DFT results

Task: estimate the CHGNet 0.3.0 (machine-learned potential) result for RhRu2 (P-3m1).
Answer: elastic constant C11 392.3 GPa, elastic constant C12 238.3 GPa, elastic constant C13 219.1 GPa, elastic constant C33 436.6 GPa and elastic constant C44 -358.8 GPa

Task: estimate the PET-OMat-S (machine-learned potential) result for InAgNi2 (Fm-3m).
Answer: elastic constant C11 121.9 GPa, elastic constant C12 133.0 GPa and elastic constant C44 80.34 GPa

Task: estimate the PET-OMAD-S (machine-learned potential) result for Al2CuAg (Fm-3m) (on the lattice of RhCuAl2).
Answer: elastic constant C11 172.4 GPa, elastic constant C12 190.5 GPa and elastic constant C44 64.96 GPa

Task: estimate the DFT (PBEsol) result for NaHF2 (R-3m) (at 6 GPa).
Answer: elastic constant C11 65.57 GPa, elastic constant C12 45.90 GPa, elastic constant C13 60.39 GPa, elastic constant C33 158.8 GPa and elastic constant C44 -6.97 GPa

Task: estimate the PET-OMAD-S (machine-learned potential) result for CsCl-type TlY (Pm-3m).
Answer: elastic constant C11 55.06 GPa, elastic constant C12 58.41 GPa and elastic constant C44 38.15 GPa

Q: What does MACE-MPA-0 (machine-learned potential) give for TiMoC (R3m) (remark: doubtful: the cell is unstable against strain in DFT)?
A: The elastic constant C11 is 372.0 GPa, the elastic constant C12 is 150.4 GPa, the elastic constant C13 is 125.7 GPa, the elastic constant C33 is 300.8 GPa and the elastic constant C44 is 0.91 GPa.

Q: What does PET-OMAD-S (machine-learned potential) give for ZnLa (Pm-3m)?
A: The elastic constant C11 is 45.09 GPa, the elastic constant C12 is 53.07 GPa and the elastic constant C44 is 29.65 GPa.

Task: estimate the EAM (force field) result for Al3AgCo (P3m1).
Answer: elastic constant C11 63.29 GPa, elastic constant C12 90.87 GPa, elastic constant C13 62.52 GPa, elastic constant C33 146.8 GPa and elastic constant C44 10.03 GPa

Task: estimate the PET-MAD-S 1.6 (machine-learned potential) result for Sn2BaSb2 (P-3m1).
Answer: elastic constant C11 42.64 GPa, elastic constant C12 46.13 GPa, elastic constant C13 18.99 GPa, elastic constant C33 41.56 GPa and elastic constant C44 15.90 GPa

Task: estimate the SevenNet-l3i5 (machine-learned potential) result for Li (Fm-3m).
Answer: elastic constant C11 11.35 GPa, elastic constant C12 13.07 GPa and elastic constant C44 8.19 GPa

Task: estimate the DFT (PBEsol) result for NaSbF6 (Fm-3m) (at 10 GPa).
Answer: elastic constant C11 211.3 GPa, elastic constant C12 19.77 GPa and elastic constant C44 -0.15 GPa

Q: What does DFT (PBEsol) give for YSi2 (I4/mmm) (remark: doubtful: the cell is unstable against strain in DFT)?
A: The elastic constant C11 is 106.2 GPa, the elastic constant C12 is 48.55 GPa, the elastic constant C13 is 14.61 GPa, the elastic constant C33 is 270.4 GPa and the elastic constant C44 is -50.41 GPa.

Task: estimate the SevenNet-l3i5 (machine-learned potential) result for Al3S2 (R32).
Answer: elastic constant C11 32.30 GPa, elastic constant C12 99.42 GPa, elastic constant C13 22.27 GPa, elastic constant C33 80.48 GPa and elastic constant C44 -5.41 GPa

Q: What does PET-OMat-S (machine-learned potential) give for Nb2TiC (P6_3/mmc)?
A: The elastic constant C11 is 167.9 GPa, the elastic constant C12 is 231.7 GPa, the elastic constant C13 is 85.08 GPa, the elastic constant C33 is 266.4 GPa and the elastic constant C44 is 25.99 GPa.

Q: What does SevenNet-0 (machine-learned potential) give for Cu2NbTi (P-6m2) (remark: doubtful: the cell is unstable against strain in DFT)?
A: The elastic constant C11 is 105.3 GPa, the elastic constant C12 is 133.3 GPa, the elastic constant C13 is 126.1 GPa, the elastic constant C33 is 225.9 GPa and the elastic constant C44 is 35.04 GPa.

Q: What does SevenNet-0 (machine-learned potential) give for TaVCN (P-6m2)?
A: The elastic constant C11 is 250.2 GPa, the elastic constant C12 is 251.8 GPa, the elastic constant C13 is 160.3 GPa, the elastic constant C33 is 567.6 GPa and the elastic constant C44 is 73.77 GPa.

Q: What does DFT (PBEsol) give for HfSiC2 (R3m) (remark: doubtful: the cell is unstable against strain in DFT)?
A: The elastic constant C11 is 291.5 GPa, the elastic constant C12 is 97.86 GPa, the elastic constant C13 is 99.71 GPa, the elastic constant C33 is 373.8 GPa and the elastic constant C44 is -15.22 GPa.

Task: estimate the MACE-MPA-0 (machine-learned potential) result for NbV (Pm-3m).
Answer: elastic constant C11 229.6 GPa, elastic constant C12 110.6 GPa and elastic constant C44 -8.57 GPa

Task: estimate the rev-vdW-DF2 result for BN (P-6m2) (-1% biaxial strain in the (0001) plane).
Answer: elastic constant C11 940.8 GPa, elastic constant C12 238.8 GPa, elastic constant C13 4.87 GPa, elastic constant C33 35.61 GPa and elastic constant C44 0.10 GPa

Task: estimate the PET-MAD-S 1.6 (machine-learned potential) result for Cu2WTa (Fm-3m) (remark: doubtful: the cell is unstable against strain in DFT).
Answer: elastic constant C11 106.4 GPa, elastic constant C12 228.6 GPa and elastic constant C44 87.60 GPa

Q: What does DFT (PBEsol) give for WTiC (R3m) (remark: doubtful: the cell is unstable against strain in DFT)?
A: The elastic constant C11 is 370.6 GPa, the elastic constant C12 is 152.6 GPa, the elastic constant C13 is 178.2 GPa, the elastic constant C33 is 360.9 GPa and the elastic constant C44 is -55.61 GPa.

Q: What does DFT (PBEsol) give for SbGa3P4 (I-42m) (remark: doubtful: the cell is unstable against strain in DFT)?
A: The elastic constant C11 is 78.58 GPa, the elastic constant C12 is 59.20 GPa, the elastic constant C13 is 58.28 GPa, the elastic constant C33 is 79.11 GPa and the elastic constant C44 is -105.9 GPa.

Q: What does DFT (PBEsol) give for Ni2TiB (Fm-3m) (remark: doubtful: the cell is unstable against strain in DFT)?
A: The elastic constant C11 is 225.4 GPa, the elastic constant C12 is 230.5 GPa and the elastic constant C44 is -211.1 GPa.

Task: estimate the SevenNet-0 (machine-learned potential) result for Al3Mo (Pm-3m) (remark: doubtful: the cell is unstable against strain in DFT).
Answer: elastic constant C11 107.5 GPa, elastic constant C12 102.5 GPa and elastic constant C44 -14.30 GPa